formula	symmetry	method	⁷⁵As NQR frequency [MHz]
AcAsTe	Pnma, No. 62	r2SCAN+D4	124.6
YAsS	C2/m, No. 12	r2SCAN+D4	114.8
alpha-As2Te3	C2/m	r2SCAN+D4	44.2